DFT results

[scalar-relativistic r²SCAN] an isolated pair of neutral Ru and W atoms, lowest electronic state found: splitting between the two lowest-energy electron configurations found (R = 0.4 Å) = 0.77 eV, splitting between the two lowest-energy electron configurations found (R = 0.45 Å) = 0.11 eV, splitting between the two lowest-energy electron configurations found (R = 0.5 Å) = 0.35 eV, splitting between the two lowest-energy electron configurations found (R = 0.6 Å) = 0.06 eV, splitting between the two lowest-energy electron configurations found (R = 0.7 Å) = 0.87 eV, splitting between the two lowest-energy electron configurations found (R = 0.8 Å) = 0.19 eV
[scalar-relativistic r²SCAN] isolated neutral K–Ag atom pair, lowest electronic state found: splitting between the two lowest-energy electron configurations found (R = 0.35 Å) = 0.28 eV, splitting between the two lowest-energy electron configurations found (R = 0.5 Å) = 0.04 eV, splitting between the two lowest-energy electron configurations found (R = 0.6 Å) = 0.18 eV
[scalar-relativistic r²SCAN] isolated neutral In–Hf atom pair, lowest electronic state found: splitting between the two lowest-energy electron configurations found (R = 0.9 Å) = 0.02 eV, splitting between the two lowest-energy electron configurations found (R = 1 Å) = 0.23 eV, splitting between the two lowest-energy electron configurations found (R = 1.1 Å) = 0.51 eV, splitting between the two lowest-energy electron configurations found (R = 1.2 Å) = 0.67 eV, splitting between the two lowest-energy electron configurations found (R = 1.3 Å) = 0.55 eV, splitting between the two lowest-energy electron configurations found (R = 1.4 Å) = 0.23 eV
[scalar-relativistic r²SCAN] an isolated pair of neutral Ca and Ta atoms, lowest electronic state found: splitting between the two lowest-energy electron configurations found (R = 1.8 Å) = 0.06 eV, splitting between the two lowest-energy electron configurations found (R = 2 Å) = 0.25 eV, splitting between the two lowest-energy electron configurations found (R = 2.2 Å) = 0.31 eV, splitting between the two lowest-energy electron configurations found (R = 2.4 Å) = 0.23 eV